| Formula | Space group | Case | Method | Remark | Result |
|---|---|---|---|---|---|
| am-InGaZnO$_4$ with a surface OH concentration of 6.9 per nm² | - | surface O atom (bonded to Ga, and to Si of the adsorbate; 0.4 Å below the adsorbate-free surface's top heavy atom; one of 2 alike) beside the adsorbed product of the step O-H* + O-Si(SiCl3)Cl2* → (O)2Si(SiCl3)Cl* + HCl (earlier: Si2Cl6 binds at O-H and loses Cl as HCl; SiCl3 = trichlorosilyl), coverage 0.86 × 10¹⁴ cm⁻² | r2SCAN on r2SCAN+rVV10 geometries | one small patch, and a learned potential made the glass; the surface is metastable, as it has a lower form; the product may have lower forms | initial-state Bader charge of O (no core hole) -1.48 e; Q$_{Bader}$ of O (final state, incl. core-hole charge) -0.85 e; initial-state O 1s CLS range over like atoms (max − min) 0.13 eV |
| water-induced Si-C bond scission in the Si(OH)$_3$-CH$_2$SiH$_3$ cluster model of SiC or SiCO in aqueous solution | - | associative mechanism, in pure water, 4 extra water molecules treated explicitly | ωB97M-V/SMD//B3LYP-D4 | this method missed its lab check | reactant complex (RC) electronic energy relative to infinitely separated reactants -54.4 kJ/mol; electronic energy ΔE of transition state 1 (2 hydrogen transfers and Si–O bond formation) referenced to the free reactants 37.4 kJ/mol; ΔE$_{el}$(separated reactants → intermediate adduct) 25.8 kJ/mol; ΔE(TS2, Si–C cleavage + H transfer) vs. separated reactants 118.2 kJ/mol; electronic energy of the post-reaction complex with respect to the separated reactants -122.3 kJ/mol |
| Lu-Ir-Sn compound LuIrSn | P$\bar{6}$2m | cell and coordinates from the r²SCAN meta-GGA | DFT-HSE06 | - | ballistic-limit conductance per cross-sectional area, current crossing the (0001) plane 0.554 ×10¹⁵ S/m²; ballistic-limit conductance per cross-sectional area, current crossing the (10$\bar{1}$0) plane 0.311 ×10¹⁵ S/m²; ballistic-limit conductance per cross-sectional area, current crossing the (11$\bar{2}$0) plane 0.312 ×10¹⁵ S/m²; ballistic-limit conductance per cross-sectional area, current crossing the (10$\bar{1}$1) plane 0.507 ×10¹⁵ S/m² |
| α-cristobalite SiO2(101) with 4.9 single silanols per nm² | - | (dimethylamino)trimethylsilane adsorbed, 1.63 nm² cell | HSE06-D3(BJ)//r2SCAN+rVV10 | not checked against measurements | ΔE$_{ads}$ for the molecularly adsorbed state (negative = stable) -1.05 eV |
| nickel monosilicide | Pmmn | averaged over crystal orientations, single-crystalline, specularity p = 0, a axis shorter than b | RPBE + a Boltzmann size-effect model | not checked against measurements; its bulk resistivity comes from a calculation that missed its lab check | 295 K resistivity of a square nanowire, 5 nm × 5 nm cross-section 37.4 μΩ cm; 295 K resistivity of a square nanowire, 10 nm × 10 nm cross-section 24.0 μΩ cm; 295 K resistivity of a square nanowire, 20 nm × 20 nm cross-section 17.2 μΩ cm; 295 K resistivity of a square nanowire, 50 nm × 50 nm cross-section 13.2 μΩ cm |
| gas-phase dissociative ionization e⁻ + PH2(OSiMe3) → PH(OSiMe3) + H⁺ + 2 e⁻ | - | - | CCSD(T)//ωB97X-D3(BJ) | not checked against measurements | E$_{th}$ (thermochemical, 0 K) 16.85 eV |
| titanium disilicide | Fddd | F at an interstitial site, P_F$_2$ = 1 bar, solid solution only, compounds not considered | PBEsol on rescaled r2SCAN geometries | not checked against measurements | log₁₀ c$_{eq}$ (dissolved F atoms per host atom, T = 100 °C) -5.8; log₁₀ c$_{eq}$ (dissolved F atoms per host atom, T = 400 °C) -5.0; log₁₀ c$_{eq}$ (dissolved F atoms per host atom, T = 800 °C) -4.5 |
| Mg$_2$Ni$_3$P (magnesium nickel phosphide) | R$\bar{3}$m | cell and coordinates from the r²SCAN meta-GGA | LAK + Boltzmann transport with a constant mean free path | the same calculation in r2SCAN missed its lab check; so anisotropic that a polycrystal's value can lie far from the mean | 295 K Hall concentration (unsigned, from the mean Hall coefficient) 1.74 ×10²² cm⁻³; Hall mobility at 295 K normalized to a 1 nm mean free path 3.35 cm² V⁻¹ s⁻¹ |
| N_O defect in a-In-Ga-O (In/Ga = 2/1) | - | O site originally coordinated by Ga (1.85 Å) and two In (2.07, 2.11 Å), E$_F$ at the CBM, referenced to ½N$_2$ and ½O$_2$ | DD-PBE0 | a learned potential made the glass; not checked against measurements, and a related check on crystals missed; one site in one model; may include the glass's own relaxation | defect formation energy, q = +1 6.27 eV; defect formation energy, q = -1 3.89 eV |
| ZrBr | R-3m | r2SCAN structure | LAK + Boltzmann transport with a constant mean free path | not checked against measurements; without dispersion, so weakly bound layers or chains may lie too far apart; its Fermi surface is small, so slight doping could change this greatly; it has a gap, or nearly one, in some functional, so may be no metal | three-axis average of the transverse orbital MR at a field-mean free path product of 100 T nm 1.3 %; three-axis average of the transverse orbital MR at a field-mean free path product of 1000 T nm 80 %; longitudinal orbital magnetoresistance Δρ/ρ at Bℓ = 100 T nm, averaged over three axes 0.45 %; longitudinal orbital magnetoresistance Δρ/ρ at Bℓ = 1000 T nm, averaged over three axes 3.8 % |
| amorphous In-Ga-Zn oxide (In:Ga:Zn = 1:1:2) | - | O atom (bonded to 1 Ga and 3 Zn; 3.89 Å from the defect) at interstitial H (charge +1; as a hydroxyl; nearest metals Zn at 2.6 Å, In at 2.6 Å, In at 2.8 Å, Zn at 2.8 Å and Ga at 3.0 Å) | LAK on r2SCAN geometries | such values missed their lab check; a learned potential made the glass | ¹⁷O quadrupolar coupling constant C_Q 1.75 MHz |
| gas-phase reaction Al(CH3)ClF → AlF + CH3Cl | - | - | RPBE//PBE0-D3(BJ) | not checked against measurements | molar reaction enthalpy at 298 K 255.7 kJ/mol |
| reaction CoCp(CO)2(g) + 2 SiH3CH3(g) → CoSi2(s) + C2H4(g) + 5/2 C2H2(g) + 2 CO(g) + 4 H2(g) | - | - | ωB97M-V with measured sublimation enthalpies and rev-vdW-DF2's formation energy of the solid | this method missed its lab check | ΔH$_r$ at 298 K 4.75 eV |
| HF$_2$⁻-induced splitting of Ge(OH)$_3$-OGeH$_3$ (GeO$_2$ model cluster) at its Ge–O bond under aqueous conditions | - | plus 3 explicit H2O, etchant conc. 1 M, proceeding associatively | LC-ωPBE-D3(BJ)/SMD//B3LYP-D4 | this method missed its lab check | Gibbs energy of activation at 25 °C taken as the largest increase from the reactants or any preceding minimum 46.2 kJ/mol; common logarithm of the transition-state theory (TST) rate per bond per second in 1 molar etchant at 25 °C 4.7 |
| dipolar dissociation (DD) channel e⁻ + OsF$_5$ → F⁻ + [OsF$_4$]⁺ + e⁻ (gas phase) | - | - | B2GP-PLYP-D3(BJ)//ωB97X-D3(BJ) | not checked against measurements; a ground state's spin is unsure | E$_{th}$ (thermochemical, 0 K) 10.92 eV |
| beta-silicon nitride | P6$_3$/m | Ta at an interstitial site, charge +3, spin 1, about S6 symmetry, nucleus: Si with 4 N at 1.72 to 1.75 Å, 4.55 Å from the atom with the most spin, mean of 6 alike | r2SCAN on HSE06 geometries | the isotropic part lacks core polarization | isotropic hyperfine constant a(²⁹Si) -0.48 MHz; anisotropic ²⁹Si hyperfine constant b (A∥ = a + 2b) -0.13 MHz |